Task: estimate the HSE06 hybrid DFT result for monoclinic Y6Sb5Se (space group C2/m).
Answer: DOS near E_F (about ±0.4 eV) 0.184 states/eV per atom

Q: What does r2SCAN+SOC give for the (001) surface of monoclinic Ca8PtIn2 (space group C2/m) (13.5 Å thick)?
A: The DOS near E_F (about ±0.2 eV) is 0.926 states/eV per atom.

Q: What does r2SCAN meta-GGA give for Ge substituting for P (next to 4 Ga) in InGa7P8 (space group I-4m2) (1 in 16) (remark: doubtful)?
A: The total spin magnetic moment of the cell is 0.222 μB and the largest single-site spin moment (m_max) is 0.039 μB.

Q: What does DFT (PBEsol) give for the (010) surface of orthorhombic Ti6WAl5 (space group Cmmm) (6.2 Å thick)?
A: The γ_surf is 1.93 J/m2.

Q: What does mBEEF give for the (100) surface of HgZn4S4Se (space group Imm2) (7.8 Å film) (remark: doubtful: it includes the strain energy of another functional's geometry)?
A: The γ_surf is 0.35 J/m2.

Task: estimate the HSE06 hybrid DFT result for the (001) surface of orthorhombic TlCdBr3 (space group Pnma) (15.2 Å thick).
Answer: γ_surf 0.07 J/m2

Task: estimate the r2SCAN meta-GGA result for a Zr substitutional on Sr (ZrSr) in tetragonal SrY3Zn4 (space group P4/mmm) (1 out of 4).
Answer: DOS near E_F (about ±0.4 eV) 0.718 states/eV per atom

Q: What does SevenNet-0 (machine-learned potential) give for orthorhombic La2NiSb (space group Pnma)?
A: The bulk modulus K is 56 GPa.

Q: What does r2SCAN meta-GGA give for Ge substituting for Si (site 5 of 5) in TaW4Si10 (space group I4/mmm) (10% Ge)?
A: The DOS near E_F (about ±0.4 eV) is 0.163 states/eV per atom.

Q: What does r2SCAN meta-GGA give for PtCu2Ni4 (space group P-1)?
A: The cell volume per atom is 11.6 Å³/atom.

Task: estimate the HSE06 hybrid DFT result for the (010) surface of Sc2NiAs (space group Amm2) (9.1 Å film).
Answer: work function 3.93 eV

Task: estimate the DFT (PBEsol) result for the (110) surface of monoclinic In2MnZr2Se6 (space group C2/m) (10.9 Å thick).
Answer: VBM depth below vacuum 4.77 eV

Task: estimate the optB88-vdW result for an Al substitutional on Sn (AlSn) (next to 3 S and 3 Se) in trigonal ordered HfSnS2.5Se1.5 (space group P3m1) (1 out of 6) (remark: doubtful).
Answer: total spin magnetic moment of the cell 0.159 μB and largest single-site spin moment (m_max) 0.029 μB

Task: estimate the r2SCAN meta-GGA result for orthorhombic Sr2FeCoN4 (space group Cmc21).
Answer: avg. distance from Co to its 4 NNs 1.813 Å

Task: estimate the HSE06 hybrid DFT result for NaAg11Sb4O16 (space group P2).
Answer: avg. distance from Ag to its 2 NNs 2.315 Å and avg. distance from Na to its 2 NNs 2.403 Å

Q: What does SevenNet-l3i5 (machine-learned potential) give for hexagonal V4AuSiC2 (space group P-6m2)?
A: The lowest zone-centre optic mode frequency (negative when imaginary) is 51.33 cm-1.